We ran DFT (r2SCAN) on the (110) surface plane of monoclinic zinc ruthenium oxide (ZnRuO₄) (P2/c, monoclinic) (terminated by 2 O over ZnRu) and found that its m_loc of the uppermost Ru sites is 0.37 Bohr magnetons.

When the (001) surface of BaMn2P2 (I4/mmm) (ending in half a plane of Ba over P) is calculated with DFT (r2SCAN) (remark: The ionisation energy lies outside the usual range, so it may be wrong), the m_loc of the uppermost Mn sites is 3.70 Bohr magnetons.